crystal; system; method; remark; result
the gas-phase dissociative ionization e⁻ + TiF2(NH3) → TiF(NH3)⁺ + F + 2 e⁻; -; CCSD(T)//ωB97X-D3(BJ); not checked against measurements; 0 K thermochemical limit for the reaction 12.59 eV
HfO2/SiO2 on Si0.75Ge0.25(001) pseudomorphically strained to Si; "O atom (bonded to 2 Si at 1.65 to 1.66 Å with an angle of 148°; 1.7 Å from the defect's centre; 0.1 Å into the Si0.75Ge0.25 from the Si0.75Ge0.25/SiO2 interface at the channel's upper face) at a Si dangling bond (backed by one Ge, one O and one Si) (charge 0; spin moment 1 μB; 0.6 Å into the Si0.75Ge0.25 from the Si0.75Ge0.25/SiO2 interface at the channel's upper face) in a stack"; HSE06 ΔSCF; "atoms' shifts narrowly missed their lab check; one small model of the interface; the alloy is an ordered stand-in; the mean of any spin-split line"; ΔEB(O 1s) relative to the same atom in the defect-free system -0.15 eV
gas-phase reaction [BHCl2]2 → 2 BHCl2; -; r2SCAN-D4//PBE0-D3(BJ); not checked against measurements; ΔH_298K of dissociation 22.6 kJ/mol
Ti_S in free-standing monolayer 1T-SnS2; -; HSE06; "the same atoms are lower as another defect; such sites, shapes and spins missed their lab check"; QB(Ti) at q = -1 1.35 e